First-principles data

According to rev-vdW-DF2, GeZrCSn in P3m1, no. 156 has a near-Fermi-level density of states (DOS, window half-width ≈ 0.2 eV) of 0.636 states/eV per atom.
At the PBE level, Ni3Pd in P-6m2 shows a near-Fermi-level density of states (DOS, window half-width ≈ 0.2 eV) of 2.129 states/eV per atom, a ⟨v_F⟩ of 1.859 10⁵ m/s, a spin polarisation near the Fermi level of -81.62 %, a largest atomic spin magnetic moment of 0.733 Bohr magnetons, an orientationally averaged unscreened plasma frequency of 5.854 eV and an intraband plasma frequency ω_p (E ∥ ab) of 5.958 eV.
According to PBE, CaMgGe2Si2 in R3m (-4.5% uniaxial strain along [1-100]) has a near-Fermi-level density of states (DOS, window half-width ≈ 0.2 eV) of 0.240 states/eV per atom and a σ (uniaxial, tension positive) of -4.228 GPa.
According to PBEsol, delta-WN in P6̄m2, no. 187 has a near-Fermi-level density of states (DOS, window half-width ≈ 0.2 eV) of 0.496 states/eV per atom, a ⟨v_F⟩ of 7.238 10⁵ m/s, an arithmetic mean of the Voigt and Reuss shear moduli of 181.8 GPa, an aggregate Young's modulus Y (VRH) of 474.6 GPa, a single-crystal elastic constant C11 of 688.2 GPa and a single-crystal elastic constant C12 of 205.8 GPa. When WN (phase not stated) is measured, the Young's modulus is 390 GPa (single crystal).
At the r2SCAN level, Sc₃TiN₄ in Pm3̄m, no. 221 (uniaxial strain ε = +2% along [111]) (remark: doubtful) shows a near-Fermi-level density of states (DOS, window half-width ≈ 0.2 eV) of 0.165 states/eV per atom.
At the LDA level, AuInSn in Cm, no. 8 (+3% (001) biaxial strain) shows a near-Fermi-level density of states (DOS, window half-width ≈ 0.2 eV) of 0.337 states/eV per atom, an E_strained − E_unstrained of 11.88 meV atom⁻¹ and a mean biaxial stress (tension positive) of 2.929 GPa.
At the LDA level, MoAg in P4/mmm (+2.4% biaxial strain in the (001) plane) shows a near-Fermi-level density of states (DOS, window half-width ≈ 0.2 eV) of 0.705 states/eV per atom, a ⟨v_F⟩ of 5.915 10⁵ m/s and a mean biaxial stress (tension positive) of 8.338 GPa.
According to PBEsol, Bi₂CrNiO₆ in P4mm, no. 99 has a near-Fermi-level density of states (DOS, window half-width ≈ 0.2 eV) of 0.393 states/eV per atom, a spin polarisation near the Fermi level of 72.35 % and a largest atomic spin magnetic moment of 2.245 Bohr magnetons.
According to r2SCAN, B2 BePd in Pm3̄m, no. 221 has a near-Fermi-level density of states (DOS, window half-width ≈ 0.2 eV) of 0.388 states/eV per atom and a ⟨v_F⟩ of 5.970 10⁵ m/s.
At the LDA level, rock salt CdO shows a near-Fermi-level density of states (DOS, window half-width ≈ 0.2 eV) of 0.190 states/eV per atom and a ⟨v_F⟩ of 2.497 10⁵ m/s.
At the rev-vdW-DF2 level, BaZn₂PAs in P4mm, no. 99 shows a near-Fermi-level density of states (DOS, window half-width ≈ 0.2 eV) of 0.063 states/eV per atom.
According to PBE, TaWZr₂Si₄ in Pmmm, no. 47 (under 2.5 GPa) has a near-Fermi-level density of states (DOS, window half-width ≈ 0.2 eV) of 0.566 states/eV per atom.
At the PBEsol level, YNi2B2C in I4/mmm (-1% uniaxial strain along [001]) shows a near-Fermi-level density of states (DOS, window half-width ≈ 0.2 eV) of 0.446 states/eV per atom and an E_strained − E_unstrained of 0.575 meV atom⁻¹.
According to LDA (VWN), W₂N in I4₁/amd, no. 141 has a near-Fermi-level density of states (DOS, window half-width ≈ 0.2 eV) of 0.584 states/eV per atom.
According to PBEsol, W₃Mn₃B₄ in Amm2, no. 38 (uniaxial strain ε = +2% along [001]) has a near-Fermi-level density of states (DOS, window half-width ≈ 0.2 eV) of 0.567 states/eV per atom, a spin polarisation near the Fermi level of 16.37 %, a largest atomic spin magnetic moment of 1.886 Bohr magnetons, an E_strained − E_unstrained of 4.964 meV atom⁻¹ and a σ (uniaxial, tension positive) of 7.949 GPa.
At the PBEsol level, Si5C3 in Cm (+1.5% shear strain between [001] and [010]) shows a near-Fermi-level density of states (DOS, window half-width ≈ 0.2 eV) of 0.109 states/eV per atom, an E_strained − E_unstrained of 0.990 meV atom⁻¹ and a τ_shear of 1.714 GPa.